First-principles data

clean (-111) face of ZrO<sub>2</sub> in the monoclinic phase, Si atom (in H2ISi; bonded to 2 H and I, and to O of the surface) of reacted SiH2I2 (split into H2ISi (on O and Zr) and I (on Zr)), coverage 0.75 per nm² / PBEsol ΔSCF on r2SCAN+rVV10 geometries (remark: not checked against measurements; other products may be lower) / core-level Si 2p3/2 binding-energy shift (relative to Si bonded to 2 H and 2 I in gaseous SiH2I2) -1.19 eV
amorphous SiO<sub>2</sub> with a surface OH density of 4.1 nm⁻², Si atom (in a molecule with no bond to the surface; bonded to O and 3 C) of intact adsorbed SiMe3(OEt), coverage 0.69 per nm² / r2SCAN ΔSCF on r2SCAN+rVV10 geometries (remark: not checked against measurements; one small patch, and a learned potential made the glass; the surface is metastable, as it has a lower form) / core-level Si 2p3/2 binding-energy shift (relative to Si bonded to O and 3 C in gaseous SiMe3(OEt)) -0.13 eV / initial-state part of the Si 2p3/2 shift (relative to Si bonded to O and 3 C in gaseous SiMe3(OEt)) 0.56 eV / final-state (screening) part of the Si 2p3/2 shift (relative to Si bonded to O and 3 C in gaseous SiMe3(OEt)) -0.69 eV
bare AlN(10-10), Si atom (in F3Si; bonded to 3 F, and to N of the surface) of reacted SiF4 (split into F3Si (on Al and N) and F (on Al)), coverage 1.08 per nm² / HSE06 ΔSCF on r2SCAN+rVV10 geometries (remark: not checked against measurements; other products may be lower) / core-level Si 2p3/2 binding-energy shift (relative to Si bonded to 4 F in gaseous SiF4) -2.85 eV
clean (010) face of orthorhombic NiSi (Pnma, shortest axis b), Si atom (in C3H9Si; bonded to 3 C, and to Si of the surface) of reacted SiMe3Cl (split into C3H9Si (on Si) and Cl (on Si)), coverage 0.89 per nm² / RPBE ΔSCF on r2SCAN+rVV10 geometries (remark: not checked against measurements; the thin slab distorts; the surface is metastable, as it has a lower form; other products may be lower) / core-level Si 2p3/2 binding-energy shift (relative to Si bonded to 3 C and Cl in gaseous SiMe3Cl, after adding the adsorbate-free surface's work function) -2.80 eV
bare Si0.5Ge0.5(100), with buckled dimers (p(2×2)), Si atom (in H2ISi; bonded to 2 H and I, and to Ge of the surface) of reacted SiH2I2 (split into H2ISi (on Ge and Si) and I (on Si)), coverage 0.82 per nm² / PBEsol ΔSCF on r2SCAN+rVV10 geometries (remark: not checked against measurements; one random arrangement of the alloy; other products may be lower; less sure, as electrons probably drifted into a level that the hole pulls down) / core-level Si 2p3/2 binding-energy shift (relative to Si bonded to 2 H and 2 I in gaseous SiH2I2) -2.22 eV
Ru(0001), with a quarter layer of O in hcp hollows (2×2), Si atom (in C3H9Si; bonded to 3 C, and to O of the surface) of reacted SiHMe3 (split into C3H9Si (on O) and H (on Ru)), coverage 0.99 per nm² / PBEsol ΔSCF on r2SCAN+rVV10 geometries (remark: not checked against measurements; other products may be lower) / core-level Si 2p3/2 binding-energy shift (relative to Si bonded to H and 3 C in gaseous SiHMe3, after adding the adsorbate-free surface's work function) 0.06 eV
Mo(110) surface with a 1/2 ML (2×1) oxygen overlayer in threefold sites, Si atom (in Cl3Si; bonded to 3 Cl, and to O of the surface) of reacted SiCl4 (split into Cl3Si (on O) and Cl (on Mo)), coverage 0.89 per nm² / r2SCAN ΔSCF on r2SCAN+rVV10 geometries (remark: not checked against measurements; other products may be lower) / core-level Si 2p3/2 binding-energy shift (relative to Si bonded to 4 Cl in gaseous SiCl4, after adding the adsorbate-free surface's work function) -1.69 eV / initial-state part of the Si 2p3/2 shift (relative to Si bonded to 4 Cl in gaseous SiCl4, after adding the adsorbate-free surface's work function) 0.17 eV / final-state (screening) part of the Si 2p3/2 shift (relative to Si bonded to 4 Cl in gaseous SiCl4, after adding the adsorbate-free surface's work function) -1.86 eV
surface-hydroxylated m-HfO<sub>2</sub>(-111) (2.3 OH_t and 2.3 OH_br per nm²), Si atom (bonded to N and 3 C) of intact adsorbed trimethyl(pyrrolidino)silane, coverage 0.76 per nm² / PBEsol ΔSCF on r2SCAN+rVV10 geometries (remark: not checked against measurements) / core-level Si 2p3/2 binding-energy shift (relative to Si bonded to N and 3 C in gaseous SiMe3(NC4H8)) 0.17 eV
adsorbate-free Cu (111) facet, Si atom (bonded to N and 3 C) of intact adsorbed SiMe3(NMe2), coverage 1.14 per nm² / PBEsol ΔSCF on r2SCAN+rVV10 geometries (remark: not checked against measurements; the hole is probably overscreened in this small cell) / core-level Si 2p3/2 binding-energy shift (relative to Si bonded to N and 3 C in gaseous SiMe3(NMe2), after adding the adsorbate-free surface's work function) 0.00 eV
bare Rh(111), Si atom (bonded to O and 3 C) of intact adsorbed SiMe3(OMe), coverage 1.01 per nm² / PBEsol ΔSCF on r2SCAN+rVV10 geometries (remark: not checked against measurements; the hole is probably overscreened in this small cell) / core-level Si 2p3/2 binding-energy shift (relative to Si bonded to O and 3 C in gaseous SiMe3(OMe), after adding the adsorbate-free surface's work function) -0.11 eV
clean amorphous InGaZnO<sub>4</sub>, Si atom (bonded to H and 3 N, and to O of the surface) of intact adsorbed SiH(NMe2)3, coverage 0.86 per nm² / r2SCAN ΔSCF on r2SCAN+rVV10 geometries (remark: not checked against measurements; one small patch, and a learned potential made the glass; at best metastable, as a reacted form is lower; a bond of the surface opens) / core-level Si 2p3/2 binding-energy shift (relative to Si bonded to H and 3 N in gaseous SiH(NMe2)3) 0.84 eV / initial-state part of the Si 2p3/2 shift (relative to Si bonded to H and 3 N in gaseous SiH(NMe2)3) 2.04 eV / final-state (screening) part of the Si 2p3/2 shift (relative to Si bonded to H and 3 N in gaseous SiH(NMe2)3) -1.20 eV
OH/H-terminated Si(100)-(2×1) (one of each per dimer, all OH on the same side of the dimer row), Si atom (in SiH3; bonded to 3 H, and to Si of the surface) of reacted Si2H6 (split into SiH3 (on Si) and H4OSi (with OH from the slab, with no bond to the surface)), coverage 0.85 per nm² / HSE06 ΔSCF on r2SCAN+rVV10 geometries (remark: not checked against measurements; other products may be lower) / core-level Si 2p3/2 binding-energy shift (relative to Si bonded to 3 H and Si in gaseous Si2H6) -1.95 eV
(0001) surface of β-Si<sub>3</sub>N<sub>4</sub> with NH<sub>2</sub> and NH coverages of 6.0 and 6.0 nm⁻², Si atom (in C3H9Si; bonded to 3 C, and to N of the surface) of the adsorbed product of the step N-H* + SiMe3Cl → N-SiMe3* + HCl, coverage 0.67 per nm² / PBEsol ΔSCF on r2SCAN+rVV10 geometries (remark: not checked against measurements; the product may have lower forms) / core-level Si 2p3/2 binding-energy shift (relative to Si bonded to 3 C and Cl in gaseous SiMe3Cl) -2.33 eV
pristine RuAl(110), Si atom (in ClSi; bonded to Cl, and to 2 Ru of the surface) of reacted Si2Cl6 (split into Cl3Si2 (on Ru) and 3 × Cl (on Al and Ru)), coverage 1.00 per nm² / RPBE ΔSCF on r2SCAN+rVV10 geometries (remark: not checked against measurements; other products may be lower) / core-level Si 2p3/2 binding-energy shift (relative to Si bonded to 3 Cl and Si in gaseous Si2Cl6, after adding the adsorbate-free surface's work function) -4.21 eV
pristine TiN(100), Si atom (in C3H9Si; bonded to 3 C, and to N of the surface) of reacted SiMe3Cl (split into C3H9Si (on N and Ti) and Cl (on Ti)), coverage 0.86 per nm² / r2SCAN ΔSCF on r2SCAN+rVV10 geometries (remark: not checked against measurements; other products may be lower) / core-level Si 2p3/2 binding-energy shift (relative to Si bonded to 3 C and Cl in gaseous SiMe3Cl, after adding the adsorbate-free surface's work function) -2.58 eV / initial-state part of the Si 2p3/2 shift (relative to Si bonded to 3 C and Cl in gaseous SiMe3Cl, after adding the adsorbate-free surface's work function) -0.45 eV / final-state (screening) part of the Si 2p3/2 shift (relative to Si bonded to 3 C and Cl in gaseous SiMe3Cl, after adding the adsorbate-free surface's work function) -2.13 eV
pristine NiAl(110), Si atom (bonded to 2 Cl, and to 2 Ni of the surface) of intact adsorbed SiCl2, coverage 1.08 per nm² / PBEsol ΔSCF on r2SCAN+rVV10 geometries (remark: not checked against measurements) / core-level Si 2p3/2 binding-energy shift (relative to Si bonded to 2 Cl in gaseous SiCl2, after adding the adsorbate-free surface's work function) -3.83 eV